NiTi8 (space group I4/mmm) / MACE-MPA-0 (machine-learned potential) (remark: without LO-TO splitting) / ω_max(Γ) 207 cm^-1
Au6TiY (space group Pmm2) / DFT (PBEsol) (remark: without LO-TO splitting) / ω_max(Γ) 199 cm^-1
PbMoSe4 (space group P-1) / DFT (PBEsol) (remark: without LO-TO splitting) / ω_max(Γ) 317 cm^-1
GeLiLuNi (space group F-43m) / PET-OMat-S (machine-learned potential) (remark: without LO-TO splitting) / ω_max(Γ) 387 cm^-1
C8H4Cl2N2 (space group C2/c) / r2SCAN+D3(BJ) (remark: without LO-TO splitting) / ω_max(Γ) 3193 cm^-1
Ag2CdSe3SnTe (space group Cm) / MACE-MPA-0+D3(BJ) (machine-learned potential) (remark: without LO-TO splitting) / ω_max(Γ) 203 cm^-1
CTe2 (space group Cmce) / rVV10 (remark: without LO-TO splitting) / ω_max(Γ) 1025 cm^-1
In2Sn (space group Fm-3m) / PET-OMat-S (machine-learned potential) (remark: without LO-TO splitting) / ω_max(Γ) 111 cm^-1
Ga3Ge2RuSc3 (space group P-62m) / MACE-MPA-0 (machine-learned potential) (remark: without LO-TO splitting) / ω_max(Γ) 218 cm^-1
Ge2Rb2Se5 (space group P21/c) / DFT (PBEsol) (remark: without LO-TO splitting) / ω_max(Γ) 320 cm^-1
CoAgAl6 (space group R-3) / DFT (PBEsol) (remark: without LO-TO splitting) / ω_max(Γ) 398 cm^-1
Al5As4InSb2 (space group P3m1) / SOGGA (remark: without LO-TO splitting) / ω_max(Γ) 352 cm^-1
NiPdPt5Si2 (space group I-4m2) / PET-OMat-S (machine-learned potential) (remark: without LO-TO splitting) / ω_max(Γ) 395 cm^-1
Ga4NP2Sb (space group Pmm2) / PET-MAD-S 1.6 (machine-learned potential) (remark: without LO-TO splitting) / ω_max(Γ) 465 cm^-1
FeCo9Pt2 (space group P3m1) / PET-OMat-S (machine-learned potential) (remark: without LO-TO splitting) / ω_max(Γ) 279 cm^-1
CNa4OSr (space group P-6m2) / MACE-MPA-0 (machine-learned potential) (remark: without LO-TO splitting) / ω_max(Γ) 391 cm^-1